Calculated properties

gaseous Fe(chd)(CO)2, name: dicarbonyl(1,3-cyclohexadiene)iron
functional: r²SCAN-D4//ωB97X-D3(BJ)
remark: not checked against measurements; a ground state's spin is unsure
AIE: 6.55 eV
E(neutral) − E(anion) with both at the neutral equilibrium geometry: 1.29 eV

gaseous SnMe2(Me-amd), name: (N,N'-dimethylacetamidinato)dimethyltin
functional: ωB97M-V//ωB97X-D3(BJ)
remark: not checked against measurements
AIE: 4.77 eV

gaseous Ge(CH2SiMe3)Cl2, name: dichloro(trimethylsilylmethyl)germanium
functional: ωB97M-V//ωB97X-D3(BJ)
remark: not checked against measurements
AIE: 7.14 eV

gaseous SiFBrI, name: bromofluoroiodosilyl radical
functional: B2GP-PLYP-D3(BJ)//ωB97X-D3(BJ)
AIE: 7.68 eV

gaseous Ga(nBu), name: butylgallium
functional: ωB97M-V//ωB97X-D3(BJ)
remark: not checked against measurements
AIE: 7.19 eV

gaseous BH(NH2)2, name: diaminoborane
functional: B2GP-PLYP-D3(BJ)//ωB97X-D3(BJ)
remark: not checked against measurements
AIE: 9.31 eV

gaseous CF3OCHF2, name: difluoromethyl trifluoromethyl ether
functional: PBE0-D3(BJ)//ωB97X-D3(BJ)
remark: the ion is at best metastable
AIE: 12.39 eV

gaseous GaCl(NEt2), name: chloro(diethylamido)gallium
functional: ωB97M-V//ωB97X-D3(BJ)
remark: not checked against measurements; the ion is at best metastable
AIE: 6.68 eV

gaseous OsI4, name: osmium tetraiodide
functional: CCSD(T)//ωB97X-D3(BJ)
remark: not checked against measurements; the ion may have a lower form
AIE: 8.04 eV

gaseous NiCl2(OH2), name: aquadichloronickel
functional: CCSD(T)//ωB97X-D3(BJ)
remark: not checked against measurements
AIE: 10.26 eV
E(neutral) − E(anion) with both at the neutral equilibrium geometry: 2.17 eV
adiabatic EA (anion relaxes to weakly associated fragments): 2.64 eV
E(neutral) − E(anion) at the optimised anion geometry (weakly bound fragments): 3.62 eV

gaseous Ti(NMe2), name: (dimethylamido)titanium
functional: r²SCAN-D4//ωB97X-D3(BJ)
remark: not checked against measurements; a ground state's spin is unsure
AIE: 5.86 eV
E(neutral) − E(anion) with both at the neutral equilibrium geometry: 0.45 eV
adiabatic electron affinity EA_ad: 0.48 eV

gaseous c-C4F7, name: heptafluorocyclobutyl radical
functional: ωB97M-V//ωB97X-D3(BJ)
AIE: 10.06 eV
adiabatic electron affinity EA_ad: 3.10 eV

gaseous PF2Cl, name: chlorodifluorophosphine
functional: PBE0-D3(BJ)//ωB97X-D3(BJ)
remark: not checked against measurements
AIE: 10.49 eV
adiabatic electron affinity EA_ad: 0.67 eV
vertical detachment energy of the anion: 3.40 eV

gaseous GaHMeCl, name: chlorohydrido(methyl)gallium
functional: r²SCAN-D4//ωB97X-D3(BJ)
remark: not checked against measurements
AIE: 9.59 eV
adiabatic electron affinity EA_ad: 0.66 eV
vertical detachment energy of the anion: 1.64 eV

gaseous NiCl2(NH3), name: amminedichloronickel
functional: r²SCAN-D4//ωB97X-D3(BJ)
remark: not checked against measurements; a ground state's spin is unsure
AIE: 9.67 eV

gaseous ZnEt(tBu), name: (tert-butyl)(ethyl)zinc
functional: r²SCAN-D4//ωB97X-D3(BJ)
remark: not checked against measurements
AIE: 7.28 eV

gaseous RhOF2, name: difluorooxorhodium
functional: CCSD(T)//ωB97X-D3(BJ)
remark: not checked against measurements; a ground state's spin is unsure
AIE: 11.18 eV

gaseous iPrCpH, name: 1-isopropylcyclopentadiene
functional: r²SCAN-D4//ωB97X-D3(BJ)
AIE: 7.55 eV

gaseous SO2H2, name: dihydridodioxosulfur
functional: B2GP-PLYP-D3(BJ)//ωB97X-D3(BJ)
remark: not checked against measurements; the ion is at best metastable
AIE: 11.78 eV
vertical detachment energy of the anion: 1.57 eV

gaseous IrMeCl, name: chloro(methyl)iridium
functional: ωB97M-V//ωB97X-D3(BJ)
remark: not checked against measurements; a ground state's spin is unsure
AIE: 8.63 eV
E(neutral) − E(anion) with both at the neutral equilibrium geometry: 1.60 eV
VDE of the anion after isomerisation: 2.62 eV

gaseous GaCl2(NH2), name: amidodichlorogallium
functional: ωB97M-V//ωB97X-D3(BJ)
remark: not checked against measurements
AIE: 9.81 eV
adiabatic electron affinity EA_ad: 1.14 eV
vertical detachment energy of the anion: 2.68 eV

gaseous Mn(CO)4, name: tetracarbonylmanganese
functional: r²SCAN-D4//ωB97X-D3(BJ)
remark: a ground state's spin is unsure
AIE: 7.91 eV

gaseous Se(SH), name: (sulfanyl)selenium
functional: ωB97M-V//ωB97X-D3(BJ)
remark: not checked against measurements; a ground state's spin is unsure
AIE: 9.08 eV

gaseous Fe(CO), name: carbonyliron
functional: r²SCAN-D4//ωB97X-D3(BJ)
remark: a ground state's spin is unsure; the neutral has a lower form
AIE: 7.06 eV

gaseous SeCl(OiPr), name: chloro(isopropoxo)selenium
functional: ωB97M-V//ωB97X-D3(BJ)
remark: not checked against measurements; the ion is at best metastable
AIE: 8.43 eV

gaseous Rh(CO)(NH3), name: ammine(carbonyl)rhodium
functional: PBE0-D3(BJ)//ωB97X-D3(BJ)
remark: not checked against measurements; a ground state's spin is unsure
AIE: 6.83 eV

gaseous AgBr, name: silver monobromide
functional: ωB97M-V//ωB97X-D3(BJ)
remark: not checked against measurements; includes a large, rough spin-orbit shift
AIE: 9.20 eV

gaseous WCl5(OH2), name: aquapentachlorotungsten
functional: r²SCAN-D4//ωB97X-D3(BJ)
remark: not checked against measurements; a structure keeps a stray imaginary mode
AIE: 7.91 eV

gaseous NbCl4(NHMe), name: tetrachloro(methylamido)niobium
functional: B2GP-PLYP-D3(BJ)//ωB97X-D3(BJ)
remark: not checked against measurements; the ion is at best metastable
AIE: 8.79 eV

gaseous InMe(CH2SiMe3), name: methyl(trimethylsilylmethyl)indium
functional: ωB97M-V//ωB97X-D3(BJ)
remark: not checked against measurements
AIE: 5.60 eV

gaseous GeFBr3, name: tribromofluorogermane
functional: CCSD(T)//ωB97X-D3(BJ)
remark: not checked against measurements
AIE: 10.73 eV
E(neutral) − E(anion) with both at the neutral equilibrium geometry: 0.91 eV
adiabatic electron affinity EA_ad: 2.08 eV
vertical detachment energy of the anion: 3.34 eV

gaseous SeH(OtBu), name: (tert-butoxo)hydridoselenium
functional: B2GP-PLYP-D3(BJ)//ωB97X-D3(BJ)
remark: not checked against measurements; the ion is at best metastable
AIE: 8.16 eV